Calculated properties

Task: estimate the HSE06 on r²SCAN geometries result for an O atom (bonded to 4 Zn; 3.21 Å from the defect) at an O vacancy (charge 0; the missing O was bonded to 1 In, 1 Ga and 1 Zn; nearest metals Ga at 1.7 Å, Zn at 1.8 Å, In at 2.4 Å, Zn at 3.2 Å and In at 3.4 Å) in non-crystalline InGaZnO4 (remark: such values missed their lab check; a learned potential made the glass).
Answer: C_Q(¹⁷O) 1.68 MHz